crystal & theory & result \\
\hline
a Σ3 twist (110) grain boundary in Rh, second form & PET-MAD (a learned potential) & grain boundary excess energy 1.39 J m-2; excess volume 0.219 Å \\
Ru (21$\bar{3}$0) grain boundary (structure 2) & r2SCAN & grain boundary excess energy 1.92 J m-2; excess volume 0.256 Å; specific resistance 1.057 fΩ m² \\
a Σ3(111) grain boundary in Mo, second form & PET-MAD (a learned potential, grain ang: 20, relaxed ang: 14) & grain boundary excess energy 2.13 J m-2; excess volume 0.210 Å \\
Σ3 (110) twist boundary in copper & PET-MAD (a learned potential) & grain boundary excess energy 0.768 J m-2; excess volume 0.0962 Å \\